Calculated properties

Compound  Symmetry  Method  Remark  Result
NaHoO2 (sodium holmium oxide)  R-3m  r2SCAN  4f moments left out  net magnetization 0.00 μB per atom
NaHfON  R3m  r2SCAN  -  heat of formation -2.21 eV atom⁻¹
KCuSc2S4 (potassium copper scandium sulfide)  Cmcm  r2SCAN+rVV10  -  mass of sulfur liberated in step 1 relative to initial sample mass 5.0 %
BaZn3V2O8(OH)2  R-3m  r2SCAN  -  net magnetization 0.00 μB per atom